First-principles data

Q: What does r²SCAN give for LiRu2B2 in P4/mbm?
A: The average Bader charge of Li is 0.83 e, the average Bader charge of Ru is -0.16 e and the average Bader charge of B is -0.25 e.

Q: What does r²SCAN give for pyrite-type ZnSe2?
A: The average Bader charge of Zn is 0.88 e and the average Bader charge of Se is -0.44 e.

Q: What does r²SCAN give for Ba(OH)Br in P63mc?
A: The average Bader charge of Ba is 1.60 e, the average Bader charge of O is -1.35 e, the average Bader charge of H is 0.54 e and the average Bader charge of Br is -0.80 e.

Q: What does r²SCAN give for Sr2Pd5Au12 in R-3m?
A: The average Bader charge of Sr is 1.51 e, the average Bader charge of Pd is -0.04 e and the average Bader charge of Au is -0.23 e.

Task: estimate the r²SCAN result for LiAg in I41/amd.
Answer: average Bader charge of Li 0.86 e and average Bader charge of Ag -0.86 e

Q: What does r2SCAN+rVV10 give for C9H7BrCuN3O2 in P-1?
A: The average Bader charge of Cu is 0.57 e, the average Bader charge of C is 0.45 e, the average Bader charge of O is -1.24 e, the average Bader charge of N is -0.99 e, the average Bader charge of H is 0.20 e and the average Bader charge of Br is -0.59 e.

Q: What does r²SCAN give for Sc3SnS6 in R-3?
A: The average Bader charge of Sc is 1.88 e, the average Bader charge of Sn is 1.47 e and the average Bader charge of S is -1.18 e.

Q: What does r2SCAN+rVV10 give for C9H6N2S in P-1?
A: The average Bader charge of C is 0.19 e, the average Bader charge of H is 0.09 e, the average Bader charge of N is -1.28 e and the average Bader charge of S is 0.29 e.

Q: What does r²SCAN give for CaTi2S4 in P-1?
A: The average Bader charge of Ca is 1.50 e, the average Bader charge of Ti is 1.73 e and the average Bader charge of S is -1.24 e.

Task: estimate the r²SCAN result for Ca2Pt4Sn3Bi in P-4m2.
Answer: average Bader charge of Ca 1.49 e, average Bader charge of Pt -1.24 e, average Bader charge of Sn 0.55 e and average Bader charge of Bi 0.35 e

Task: estimate the r²SCAN result for Zn2P2O7 in P-1.
Answer: average Bader charge of Zn 1.46 e, average Bader charge of P 3.90 e and average Bader charge of O -1.53 e

Task: estimate the r²SCAN result for BiInTeO6 in P-31c.
Answer: average Bader charge of Bi 2.11 e, average Bader charge of In 2.00 e, average Bader charge of Te 3.40 e and average Bader charge of O -1.25 e

Task: estimate the r²SCAN result for Mn3Fe2RhAs3 in Amm2.
Answer: average Bader charge of Mn 0.84 e, average Bader charge of Fe 0.18 e, average Bader charge of Rh -0.48 e and average Bader charge of As -0.80 e

Q: What does r²SCAN give for Ti3Cu2Au in P4mm?
A: The average Bader charge of Ti is 1.01 e, the average Bader charge of Cu is -0.86 e and the average Bader charge of Au is -1.12 e.

Task: estimate the r2SCAN+U+rVV10 result for Ti3ICl7 in Cm.
Answer: average Bader charge of Ti 1.77 e, average Bader charge of I -0.51 e and average Bader charge of Cl -0.68 e

Task: estimate the r²SCAN result for La8Mg2In in C2/m.
Answer: average Bader charge of La 0.39 e, average Bader charge of Mg -0.67 e and average Bader charge of In -1.78 e

Q: What does r2SCAN+rVV10 give for Gd3UO4Br4 in Amm2?
A: The average Bader charge of Gd is 2.10 e, the average Bader charge of U is 2.12 e, the average Bader charge of O is -1.35 e and the average Bader charge of Br is -0.75 e.

Q: What does r2SCAN+rVV10 give for CsScP2Se3S4 in C2?
A: The average Bader charge of Cs is 0.85 e, the average Bader charge of Sc is 1.84 e, the average Bader charge of P is 1.15 e, the average Bader charge of Se is -0.47 e and the average Bader charge of S is -0.89 e.

Q: What does r²SCAN give for Sc8Ag2Zn in C2/m?
A: The average Bader charge of Sc is 1.17 e, the average Bader charge of Ag is -3.09 e and the average Bader charge of Zn is -3.20 e.

Task: estimate the r²SCAN result for Ta3Ir5 in Cmmm.
Answer: average Bader charge of Ta 1.53 e and average Bader charge of Ir -0.92 e

Task: estimate the r2SCAN+rVV10 result for CsAuPaTe3 in Cmcm.
Answer: average Bader charge of Cs 0.77 e, average Bader charge of Au -0.40 e, average Bader charge of Pa 1.91 e and average Bader charge of Te -0.76 e

Q: What does r2SCAN+rVV10 give for Sr6P3N in R-3?
A: The average Bader charge of Sr is 1.39 e, the average Bader charge of P is -2.10 e and the average Bader charge of N is -2.05 e.

Q: What does r2SCAN+rVV10 give for Fr2NaAcI6 in Fm-3m?
A: The average Bader charge of Fr is 0.87 e, the average Bader charge of Na is 0.86 e, the average Bader charge of Ac is 2.03 e and the average Bader charge of I is -0.77 e.

Task: estimate the r2SCAN+rVV10 result for PuBr2 in P-3m1.
Answer: average Bader charge of Pu 1.42 e and average Bader charge of Br -0.71 e

Q: What does r2SCAN+rVV10 give for C3H6Br2Cu2N6 in P21/m?
A: The average Bader charge of Cu is 0.55 e, the average Bader charge of C is 1.71 e, the average Bader charge of N is -1.30 e, the average Bader charge of H is 0.46 e and the average Bader charge of Br is -0.59 e.

Task: estimate the r²SCAN result for BaCa2Au6 in Immm.
Answer: average Bader charge of Ba 1.36 e, average Bader charge of Ca 1.45 e and average Bader charge of Au -0.71 e

Task: estimate the r²SCAN result for PdCuGa6 in C2/m.
Answer: average Bader charge of Pd -0.76 e, average Bader charge of Cu -0.16 e and average Bader charge of Ga 0.15 e

Task: estimate the r2SCAN+rVV10 result for KRaPS4 in Pnma.
Answer: average Bader charge of K 0.86 e, average Bader charge of Ra 1.55 e, average Bader charge of P 1.57 e and average Bader charge of S -0.99 e

Q: What does r2SCAN+rVV10 give for MoTeS in P63mc?
A: The average Bader charge of Mo is 1.00 e, the average Bader charge of Te is -0.23 e and the average Bader charge of S is -0.76 e.

Task: estimate the r2SCAN+rVV10 result for CsMgPdCl6 in C2.
Answer: average Bader charge of Cs 0.90 e, average Bader charge of Mg 1.74 e, average Bader charge of Pd 0.97 e and average Bader charge of Cl -0.60 e

Q: What does r²SCAN give for RbLuCuS3 in Cmcm?
A: The average Bader charge of Rb is 0.84 e, the average Bader charge of Lu is 1.97 e, the average Bader charge of Cu is 0.58 e and the average Bader charge of S is -1.13 e.

Q: What does r2SCAN+rVV10 give for Zr2At3Cl3 in Amm2?
A: The average Bader charge of Zr is 1.76 e, the average Bader charge of At is -0.48 e and the average Bader charge of Cl is -0.70 e.